Calculated properties

According to r2SCAN+SOC, In$_5$N$_2$AsSb$_2$ (Cm) has an electronic density of states near the Fermi level (within about 0.2 eV) of 0.107 states/eV per atom.

According to rev-vdW-DF2, Zr$_2$Mo (P-3m1) (fixed Ta$_2$Mo cell) has an electronic density of states near the Fermi level (within about 0.2 eV) of 1.246 states/eV per atom.

At the DFT-r2SCAN level, MnFeZn$_4$ (P4/mmm) (+1.6% strain along [100], no Poisson relaxation) shows an electronic density of states near the Fermi level (within about 0.2 eV) of 0.432 states/eV per atom, a spin polarization near the Fermi level of -44.80 %, a largest atomic spin magnetic moment of 3.929 μ_B, an energy relative to the unstrained structure of 1.852 meV per atom and a tension-positive uniaxial stress of 2.858 GPa.

According to DFT-HSE06, Sc$_2$GeS (R-3m) has an electronic density of states near the Fermi level (within about 0.2 eV) of 0.175 states/eV per atom and a mean Fermi speed of 6.198 10⁵ m/s.

At the DFT-PBEsol level, ScTe (scandium monotelluride) (P4/nmm) shows an electronic density of states near the Fermi level (within about 0.2 eV) of 0.629 states/eV per atom, a mean Fermi speed of 4.110 10⁵ m/s, a direction-averaged Drude plasma frequency of 3.643 eV, an unscreened plasma energy in the basal plane of 4.231 eV, a c-axis Drude plasma frequency of 2.007 eV and an orientation-averaged ρλ product of 17.21 10⁻¹⁶ Ω m².

At the rVV10 level, TaSe$_2$ (tantalum diselenide) (R-3m) (-2.25% strain along [11-20], no Poisson relaxation) shows an electronic density of states near the Fermi level (within about 0.2 eV) of 0.559 states/eV per atom, a mean Fermi speed of 4.924 10⁵ m/s, an energy relative to the unstrained structure of 4.382 meV per atom and a tension-positive uniaxial stress of -2.777 GPa.

According to rVV10, AsP (P-3m1) (at p = 4 GPa) has an electronic density of states near the Fermi level (within about 0.2 eV) of 0.165 states/eV per atom and a mean Fermi speed of 7.830 10⁵ m/s.

At the DFT-PBEsol level, Mo (Cccm) shows an electronic density of states near the Fermi level (within about 0.2 eV) of 1.083 states/eV per atom.

At the DFT-r2SCAN level, K$_3$BiSe$_4$ (Cmmm) (remark: doubtful) shows an electronic density of states near the Fermi level (within about 0.2 eV) of 0.641 states/eV per atom.

At the DFT-HSE06 level, B19 MoIr (Pmma) (-3% strain along [001], no Poisson relaxation) shows an electronic density of states near the Fermi level (within about 0.2 eV) of 0.486 states/eV per atom, a mean Fermi speed of 7.133 10⁵ m/s, an energy relative to the unstrained structure of 27.69 meV per atom and a tension-positive uniaxial stress of -21.46 GPa.

At the DFT-r2SCAN level, SrCu$_2$GaSn (Imm2) (fixed SrAg$_2$GaSn cell) shows an electronic density of states near the Fermi level (within about 0.2 eV) of 0.498 states/eV per atom.

At the LAK level, In$_2$Al$_2$N$_3$As (Pmm2) shows an electronic density of states near the Fermi level (within about 0.2 eV) of 0.094 states/eV per atom.

At the DFT-HSE06 level, Sc6TaSbO2 (Fm-3m) (on the lattice of Sc6TaNbO2) shows an electronic density of states near the Fermi level (within about 0.2 eV) of 1.014 states/eV per atom.

According to SCAN, Hf2ZrAl (P4/mmm) has an electronic density of states near the Fermi level (within about 0.2 eV) of 0.707 states/eV per atom and a mean Fermi speed of 3.070 10⁵ m/s.

At the DFT-PBEsol level, TaRuZnNi (Pmmm) shows an electronic density of states near the Fermi level (within about 0.2 eV) of 0.636 states/eV per atom, a mean Fermi speed of 3.188 10⁵ m/s, a shear modulus (VRH average) of 75.82 GPa, a VRH-averaged elastic modulus E of 204.5 GPa, a direction-averaged Drude plasma frequency of 3.960 eV and an orientation-averaged ρλ product of 12.66 10⁻¹⁶ Ω m².

At the TM level, PtB (platinum monoboride) (Pnma) (fixed NiB cell) shows an electronic density of states near the Fermi level (within about 0.2 eV) of 0.239 states/eV per atom.

According to r2SCAN+rVV10+SOC, Ta2AgCu5 (P4/mmm) has an electronic density of states near the Fermi level (within about 0.2 eV) of 0.361 states/eV per atom.

At the optB88-vdW level, ZrTiPtSe$_6$ (P3m1) shows an electronic density of states near the Fermi level (within about 0.2 eV) of 0.228 states/eV per atom.

According to DFT-r2SCAN, HfZrIn (P4/nmm) ((110) biaxial strain, ε = -3.6%) has an electronic density of states near the Fermi level (within about 0.2 eV) of 0.734 states/eV per atom, an energy relative to the unstrained structure of 45.94 meV per atom and a mean in-plane stress (negative in compression) of -9.615 GPa.

At the PBEsol+SOC level, VS$_2$ (vanadium disulfide) (R3m) (uniaxially strained by -2.4% along [1-100]) shows an electronic density of states near the Fermi level (within about 0.2 eV) of 0.624 states/eV per atom, a largest atomic spin magnetic moment of 0.641 μ_B and a magnitude of the largest atomic orbital magnetic moment of 0.001 μ_B.

According to LDA (VWN), SrLaPt$_2$Ga$_2$ (P-3m1) has an electronic density of states near the Fermi level (within about 0.2 eV) of 0.619 states/eV per atom.

At the DFT-r2SCAN level, LaScIn (P4/nmm) shows an electronic density of states near the Fermi level (within about 0.2 eV) of 1.487 states/eV per atom, a direction-averaged Drude plasma frequency of 2.393 eV, an unscreened plasma energy in the basal plane of 2.099 eV, a c-axis Drude plasma frequency of 2.891 eV, an orientation-averaged ρλ product of 15.59 10⁻¹⁶ Ω m² and a ρλ figure of merit for basal-plane transport of 18.16 10⁻¹⁶ Ω m².

According to DFT-PBEsol, RbCoF$_6$ (R-3m) has an electronic density of states near the Fermi level (within about 0.2 eV) of 0.888 states/eV per atom, a spin polarization near the Fermi level of -100 %, a shear modulus (VRH average) of 6.10 GPa, a VRH-averaged elastic modulus E of 16.19 GPa, a C11 of 27.06 GPa and a C12 of 12.20 GPa.

According to DFT-r2SCAN, Nb$_4$Ni (Fmmm) (at p = 12 GPa) has an electronic density of states near the Fermi level (within about 0.2 eV) of 0.890 states/eV per atom.